First-principles data

When Sc31ZrAg32 (#229) is calculated with r2SCAN meta-GGA, the ΔEf is -0.26 eV per atom. When CoZn3 (#194) is calculated with r2SCAN meta-GGA, the ΔEf is -0.01 eV per atom. We ran r2SCAN meta-GGA on Ni7P4 (#187) and found that its ΔEf is -0.51 eV per atom. We ran r2SCAN meta-GGA on In16O23 (#1) (ISPIN = 1) and found that its ΔEf is -1.79 eV per atom. When Ge2As2Te5 (P-3m1) is calculated with r2SCAN+D4, the ΔEf is 0.00 eV per atom. We ran r2SCANh on Tl4Au6Se5 (#190) and found that its ΔEf is -0.28 eV per atom. When Mg4HfN4 (P-1) is calculated with r2SCAN meta-GGA, the ΔEf is -1.15 eV per atom. We ran r2SCAN meta-GGA on cubic quadruple perovskite CaMn7O12 and found that its ΔEf is -2.23 eV per atom. We ran r2SCAN+rVV10 on ordered CuInTe0.5S1.5 (#5) and found that its ΔEf is -0.53 eV per atom. We ran r2SCAN meta-GGA on Pb3Zr2TiO9 (#156) and found that its ΔEf is -2.64 eV per atom. When MnTi15S32 (#166) is calculated with r2SCANh, the ΔEf is -1.47 eV per atom. We ran r2SCAN+rVV10 on ordered CdSe0.8S0.2 (#160) and found that its ΔEf is -0.73 eV per atom.